First-principles data

## In<sub>4</sub>GeS<sub>3</sub>(100) in Pmmn, No. 59, 8.3 Å thick
DFT (LDA) results
work function Φ: 4.32 eV

## IrCo<sub>5</sub>(10-10) in P-62m, No. 189, 7.5 Å thick
DFT (r2SCAN) results
work function Φ: 4.37 eV

## Mn3Co, (0001) film, about 8 Å thick, with Ir for the outermost Co
hybrid DFT (HSE06) results
work function Φ: 5.18 eV

## Co2NiCu in P3m1, (11-20) surface, 3.7 Å film
DFT (PBEsol) results
work function Φ: 4.54 eV

## Au5Cu2 in C2/c, (001) surface, 3.6 Å film
r2SCAN+SOC results
work function Φ: 4.78 eV

## MgY<sub>2</sub>Au, (110) slab, thickness t ≈ 8 Å
DFT (PBEsol) results
work function Φ: 3.61 eV

## Ta<sub>8</sub>Co(110) in I4/mmm, No. 139, 6.8 Å thick
DFT (r2SCAN) results
work function Φ: 4.90 eV

## MgAg<sub>3</sub>(0001) in P6<sub>3</sub>/mmc, No. 194, 9.5 Å thick
AM05 results
remark: doubtful
work function Φ: 4.14 eV

## HfCuSi<sub>2</sub>, (100) slab, ~7 Å thick, outermost Cu replaced by Ni
DFT (r2SCAN) results
work function Φ: 4.36 eV

## LaCu2SnSb, (110) film, about 9 Å thick ({100} on the underlying tetragonal axes), with Zn for the outermost Cu
BLYP results
work function Φ: 3.24 eV

## CrIr<sub>4</sub>(001) in I4/m, No. 87, 7.5 Å thick
r2SCAN+rVV10 results
work function Φ: 5.32 eV

## FeCo<sub>2</sub>Pt(100) in I-4m2, No. 119, 5.4 Å thick
HISS results
work function Φ: 4.32 eV

## Zr<sub>2</sub>ZnN(001) in Cmcm, No. 63, 8.8 Å thick
r2SCAN+SOC results
work function Φ: 3.47 eV

## ZrAu<sub>2</sub>Ga(110) in Fm-3m, No. 225, 9.3 Å thick
hybrid DFT (HSE06) results
work function Φ: 4.67 eV

## ordered MnCoSi<sub>0.5</sub>Ge<sub>0.5</sub>(11-20) in P-6m2, No. 187, 4.0 Å thick
DFT (r2SCAN) results
remark: doubtful
work function Φ: 4.62 eV

## ordered Zr<sub>0.5</sub>Ti<sub>0.5</sub>SeTe in P2/m, No. 10, two-dimensional (2D) nanosheet, 3 layers thick
r2SCAN+D3(BJ) results
work function Φ: 5.16 eV

## ZrTiSn(10-10) in P-62m, No. 189, 19.3 Å thick
DFT (LDA) results
work function Φ: 3.58 eV

## MgAu<sub>4</sub>Zn<sub>2</sub>Al(10-10) in R-3m, No. 166, 6.5 Å thick
PBEsol+D3(BJ) results
work function Φ: 4.40 eV

## La<sub>3</sub>ZnIn<sub>2</sub>(110) in P4/mmm, No. 123, 10.6 Å thick
BLYP results
work function Φ: 1.81 eV

## ThZn<sub>4</sub>(100) in I4/mmm, No. 139, 6.3 Å thick
hybrid DFT (HSE06) results
work function Φ: 3.94 eV

## NbCo2Cu in Fm-3m, (110) surface, 8.2 Å film
DFT (r2SCAN) results
work function Φ: 4.56 eV

## ScTi<sub>3</sub>(001) in Cmcm, No. 63, 9.3 Å thick
DFT (LDA) results
work function Φ: 4.12 eV

## Zr<sub>3</sub>O(10-10) in R-3c, No. 167, 4.8 Å thick
hybrid DFT (HSE06) results
work function Φ: 3.14 eV

## ZrTaC2, (010) film, about 9 Å thick, with W for the outermost Ta
DFT (r2SCAN) results
work function Φ: 3.41 eV

## Au5Zn2Al2 in C2/m, (001) surface, 15.5 Å film
DFT (PBEsol) results
work function Φ: 4.56 eV

## Sc<sub>3</sub>O(11-20) in P6<sub>3</sub>22, No. 182, 11.1 Å thick
HSE12s results
work function Φ: 2.97 eV

## CaRuGa2 in Pnma, (100) surface, 11.0 Å film
r2SCAN+SOC results
work function Φ: 4.11 eV

## WTi2VO8 in Cmmm, (100) surface, 9.8 Å film
optPBE-vdW results
remark: not the ground state
work function Φ: 5.16 eV

## Ta<sub>5</sub>S<sub>8</sub>, Nb-on-Ta substitution (Nb<sub>Ta</sub>) (site 1 of 3) in a sheet, 1 of 10 replaced
DFT (r2SCAN) results
work function Φ: 5.93 eV

## ZrAuCu(11-20) in P-6m2, No. 187, 6.7 Å thick
DFT (PBEsol) results
work function Φ: 4.52 eV

## rocksalt zirconium nitride(001), 6.8 Å thick
DFT (PBEsol) results
remark: doubtful
work function Φ: 2.29 eV
measured: ZrN (Fm-3m): work function = 3.9 eV

## Zr<sub>2</sub>TiSnTe<sub>8</sub> in P2/m, No. 10, two-dimensional (2D) nanosheet, layer count 1
TM results
work function Φ: 5.13 eV